Computed values

| formula | symmetry | theory | result |
|---|---|---|---|
| Ti₂V₂Ir | No. 139 | r²SCAN | interband ε2 (0.5 eV) 77; interband ε2 (0.75 eV) 61; interband ε2 (1 eV) 48; interband ε2 (1.25 eV) 42; interband ε2 (1.5 eV) 35; interband ε2 (2 eV) 27 |
| Nb₄C₃N | No. 13 | r²SCAN | interband ε2 (3 eV) 7.6; interband ε2 (5 eV) 12 |
| Mg5Pt6Au | Immm | r²SCAN | interband ε2 (0.5 eV) 81; interband ε2 (0.75 eV) 36; interband ε2 (1 eV) 20; interband ε2 (1.25 eV) 16; interband ε2 (1.5 eV) 16; interband ε2 (2 eV) 17 |
| Au₂In | No. 36 | r²SCAN | interband ε2 (0.5 eV) 38; interband ε2 (0.75 eV) 52; interband ε2 (1 eV) 64; interband ε2 (1.25 eV) 48; interband ε2 (1.5 eV) 39; interband ε2 (2 eV) 21 |
| Y₂NiIrAl | No. 44 | r²SCAN | interband ε2 (0.5 eV) 50; interband ε2 (0.75 eV) 44; interband ε2 (1 eV) 27; interband ε2 (1.25 eV) 23; interband ε2 (1.5 eV) 20; interband ε2 (2 eV) 16 |
| Ni₉IrGe₂ | No. 123 | r²SCAN | interband ε2 (0.5 eV) 97; interband ε2 (0.75 eV) 62; interband ε2 (1 eV) 61; interband ε2 (1.25 eV) 54; interband ε2 (1.5 eV) 42; interband ε2 (2 eV) 24 |
| BaMgAgAl₂ | No. 44 | r²SCAN | interband ε2 (0.5 eV) 29; interband ε2 (0.75 eV) 32; interband ε2 (1 eV) 29; interband ε2 (1.25 eV) 26; interband ε2 (1.5 eV) 20; interband ε2 (2 eV) 23 |
| ScRuRhAl | F-43m | r²SCAN | interband ε2 (0.5 eV) 33; interband ε2 (0.75 eV) 23; interband ε2 (1 eV) 16; interband ε2 (1.25 eV) 8.7; interband ε2 (1.5 eV) 12; interband ε2 (2 eV) 16 |
| Zr₅Sb₃S | No. 193 | r²SCAN | interband ε2 (0.5 eV) 59; interband ε2 (0.75 eV) 40; interband ε2 (1 eV) 36; interband ε2 (1.25 eV) 37; interband ε2 (1.5 eV) 33; interband ε2 (2 eV) 17 |
| CaIrInSn | No. 12 | r²SCAN | interband ε2 (3 eV) 12; interband ε2 (5 eV) 7.1 |
| Hg2InBr | Cmcm | r2SCAN+rVV10 | interband ε2 (0.5 eV) 7.9; interband ε2 (0.75 eV) 1.7; interband ε2 (1 eV) 0.47; interband ε2 (1.25 eV) 0.15; interband ε2 (1.5 eV) 1.3; interband ε2 (2 eV) 15 |
| La₃P₂Te | No. 71 | r2SCAN+rVV10 | interband ε2 (0.5 eV) 1.5; interband ε2 (0.75 eV) 0.77; interband ε2 (1 eV) 0.40; interband ε2 (1.25 eV) 0.28; interband ε2 (1.5 eV) 0.18; interband ε2 (2 eV) 4.2 |